Calculated properties

| formula | symmetry | system | method | remark | result |
|---|---|---|---|---|---|
| α-quartz SiO2 | P3221 | vacancy of O next to a vacancy of Si, net spin 1 μB at charge +1 and 0 μB at charge 0 | DFT-HSE06 | one charge is never the lowest (negative U); from an extrapolated curve; such barriers missed their lab check, and real ones can be far lower | height of the crossing point above the initial-state minimum in the configuration coordinate diagram, hole capture at q = 0 0.04 eV; Marcus activation energy for hole capture by the defect in charge state 0 0.06 eV |
| amorphous InGaZnO4 of low density (5.24 g/cm³) | - | O atom (bonded to 1 In and 2 Ga at 1.83 to 2.07 Å), defect-free, quenched sample 4 | DFT-r2SCAN | such values missed their lab check; a learned potential made the glass | ¹⁷O quadrupole coupling C_Q (eQV_zz/h) 4.68 MHz; EFG tensor asymmetry 0.50 |
| clean W(110) | - | reaction [C2H5O]* + Mo(CO)6 → [C2H5O]Mo(CO)5* + CO at a full inhibitor layer of ethanol (bound by EtOH → C2H5O* + ½ H2; 6.7 per nm²), 1.48 nm² supercell, gas pressure 10 Pa | transition-state theory on r2SCAN+rVV10 | not checked against measurements; from a constrained structure, not a true saddle; the final products' energy is unknown; with estimated vibrations | base-10 logarithm of the per-site net rate in s⁻¹ at 150 °C, assuming no competing reactions -54.2; base-10 logarithm of the per-site net rate in s⁻¹ at 250 °C, assuming no competing reactions -44.3; base-10 logarithm of the per-site net rate in s⁻¹ at 350 °C, assuming no competing reactions -37.6 |
| the Σ67 (972)[-111] symmetric tilt grain boundary in fcc Al | - | - | DFT-PBEsol | the same calculation in r2SCAN missed its lab check | specific grain boundary energy 0.526 J/m² |